crystal	symmetry	functional	remark	net moment [μB/atom]
CS2Sc3	Immm, No. 71	r²SCAN	-	0.00
GaH3V3	Pm-3n, No. 223	r²SCAN	-	0.00
AsCuIn2Te2	I-4m2, No. 119	r2SCAN+rVV10	-	0.00
half-Heusler HfRuSb	-	r²SCAN	-	0.00
Ag3Br6Gd	C2, No. 5	r2SCAN+rVV10	the magnetic order is undecided	0.70
monoclinic Nb2O6Sr	-	r²SCAN	-	0.00
BiNd5Te4	Immm, No. 71	r2SCAN+rVV10	4f moments left out	0.00
Ag5Mg2Sn	P4/mmm, No. 123	r²SCAN	-	0.00